formula & symmetry & functional & average distance from S to its 4 nearest neighbors [angstrom] \\
\hline
triclinic In$_{2}$GaAlSeS$_{5}$ & P1, #1 & DFT-PBE & 2.578 \\